Simulation summary

* Sc₆As₂S (space group C2/m), (010) surface plane, 3.7 Å film: PET-OMAD-S (machine-learned potential) surface energy γ 1.28 J/m²
* Nb₄Ru₅Zn (space group P4/mmm), (110) surface plane, 4.4 Å film: DFT-PBEsol surface energy γ 2.21 J/m²